Formula; Symmetry; System; Theory; Remark; Electron effective mass m* [m_0]
GeBi2Sb2Se7; P-3m1; -; TASK; -; 0.21
SnKAs; P6_3mc; -2% equibiaxial strain in (10-10); LDA; doubtful; 0.10
Li9BiSb2; Immm; -; LDA; doubtful; 0.37
Pb3MgS4; P4/mmm; -; optB88-vdW; -; 0.16
InAl2GaP3Sb; Imm2; -; r²SCAN; -; 0.25
C10H18Br2N4S2Sn; P-1; -; HISS; doubtful: the cell's symmetry or starting geometry may have kept it from a lower structure; 2.59
SnZrPb2O6; Pmm2; -; r2SCAN+rVV10; -; 0.35
C12Cl8AuN5O3; C2; -; rVV10; doubtful; 2.36
La2CAt2; P-3m1; -; OFR2; -; 0.56
AlGa2B2P5; R3m; under uniaxial strain of +2% in the [0001] direction, other dimensions fixed; PBEsol; -; 0.37
NaRhS2; P-3m1; -; r²SCAN; -; 0.40
AgRbF6; R-3m; -; PBEsol; doubtful; 3.08
AlCd2LiSe4; I-4; -; rSCAN; -; 0.19
C6H4BrNO3; P2_1/c; -; r2SCAN+rVV10; doubtful; 2.14
carbon tetrabromide phase II; -; at 4 gigapascals; r2SCAN+D3(BJ); -; 1.70
AgAlSe2 (silver aluminum diselenide); Ibam; -; LDA; -; 0.20
WSnO5; C2; +2% uniaxial strain parallel to [010]; PBEsol; -; 1.25
AcCd2BiO6; R3; -1.2% biaxial strain in the (0001) plane; r²SCAN; -; 0.29
Ag3Li2KO6; C2/m; -; PBEsol; -; 0.78
ZnNa2Br4; Cmmm; (001) biaxial strain, ε_∥ = +2%, ε_⊥ = 0; HSE06; -; 0.38
CdGeTeO6; P312; -; SCAN; -; 0.27
alpha-zinc pyrovanadate; C2/c; -; vdW-DF-cx; doubtful; 2.64
C6H8O4; P1; -; PBEsol+D3(BJ); doubtful; 2.69
SbSeI (antimony selenoiodide); P6_3mc; -; LDA; -; 0.96